Simulation summary

Task: estimate the MACE-MPA-0 (machine-learned potential) result for Ta3Pt (space group Pm-3n).
Answer: K0 305 GPa

Q: What does HISS give for As3Ga3NSb (space group Pmm2, orthorhombic) (on the lattice of Ga3AlNAs3)?
A: The computed bandgap is 0.00 eV.

Q: What does DFT-LDA give for Ta3InB (space group Pm-3m)?
A: The cell volume per atom is 16.3 Å^3/atom.

Task: estimate the rev-vdW-DF2+SOC result for Cl6CuSn (space group R-3, rhombohedral).
Answer: DOS within ~0.2 eV of EF 0.638 states/eV per atom, largest local magnetic moment (spin contribution) 0.468 μ_B and largest single-atom μ_orb (magnitude) 0.061 μ_B

Q: What does HSE06 hybrid DFT give for Sr2AgAuPd2Si4 (space group C222)?
A: The elastic Debye temperature θD is 324.5 K.

Q: What does optB86b-vdW give for B2CoMn3 (space group Fmm2, orthorhombic) (on the lattice of PdMn3B2)?
A: The magnetic moment per atom is 1.28 μB/atom.

Task: estimate the rVV10 result for MoReS3Te (space group P3m1).
Answer: DOS within ~0.2 eV of EF 0.411 states/eV per atom, Hill shear modulus 30.00 GPa, VRH Young's modulus 75.70 GPa, elastic stiffness constant C11 165.1 GPa, elastic stiffness constant C12 34.33 GPa and elastic stiffness constant C13 20.70 GPa

Task: estimate the DFT (PBEsol) result for CdPb3SSe2Te (space group Cm, monoclinic).
Answer: cell volume per atom 29.8 Å^3/atom